Compound  System  Functional  Remark  Result
thermal ALD cycle Ni(CH₂CHCH₂)₂ → purge → SiCl₄ → purge → H₂ → purge for NiSi₂ on the Si-terminated (111) surface of NiSi₂  doses: 10 Pa for 2 s then 100 Pa for 10 s then 100 Pa for 10 s, with 5 s purges  a mean-field microkinetic model on r2SCAN+rVV10//rev-vdW-DF2 (worse than guessing on published processes)  this model missed its lab check; growth from the precursor alone may be false; the model has no sink for the precursor's carbon, so any that stays limits growth; saturation is unsure, as dense layers rebuild the surface; no growth of NiSi2, with solid C favoured; that may be false, as this functional puts deposition too far uphill; not yet steady  net Ni gain per ALD cycle at a substrate temperature of 200 °C 0.067 atoms/nm²; net Si gain per ALD cycle at a substrate temperature of 200 °C 0.00 atoms/nm²
NiSi film grown by thermal ALD from sequential Ni(CO)₄ and SiH₂I₂ exposures, in that order, on Ni/Si-terminated NiSi(111)  doses: 10 Pa for 2 s then 100 Pa for 10 s, with 5 s purges  a mean-field microkinetic model on RPBE//rev-vdW-DF2 (worse than guessing on published processes)  this model missed its lab check; growth from the precursor alone may be false; the model has no sink for the precursor's carbon, so any that stays limits growth; some by-products' volatility is assumed; no growth of NiSi; that may be false, as this functional puts deposition too far uphill; not yet steady  net Ni gain per ALD cycle at a substrate temperature of 100 °C 0.00 atoms/nm²; net Si gain per ALD cycle at a substrate temperature of 100 °C 0.00 atoms/nm²; net Ni gain per ALD cycle at a substrate temperature of 300 °C 0.0060 atoms/nm²; net Si gain per ALD cycle at a substrate temperature of 300 °C 0.0074 atoms/nm²; net Ni gain per ALD cycle at a substrate temperature of 400 °C 0.00 atoms/nm²; net Si gain per ALD cycle at a substrate temperature of 400 °C 0.044 atoms/nm²
thermal atomic layer deposition of Ni₂Si by sequential exposure to Ni(CO)₄, SiCl₄ and H₂ on the Ni-terminated (100) surface of δ-Ni₂Si (lattice parameters b < a < c)  doses: 10 Pa for 2 s then 100 Pa for 10 s then 100 Pa for 10 s, with 5 s purges  a mean-field microkinetic model on RPBE//rev-vdW-DF2 (worse than guessing on published processes)  this model missed its lab check; growth from the precursor alone may be false; the model has no sink for the precursor's carbon, so any that stays limits growth; unlimited, CVD-like growth from an endless supply of gas, off the film's composition, with solid C favoured  net Ni gain per ALD cycle at a substrate temperature of 100 °C 70 atoms/nm²; net Si gain per ALD cycle at a substrate temperature of 100 °C 0.00 atoms/nm²; net Ni gain per ALD cycle at a substrate temperature of 200 °C 1900 atoms/nm²; net Si gain per ALD cycle at a substrate temperature of 200 °C 0.00 atoms/nm²; net Ni gain per ALD cycle at a substrate temperature of 300 °C 31000 atoms/nm²; net Si gain per ALD cycle at a substrate temperature of 300 °C 0.00 atoms/nm²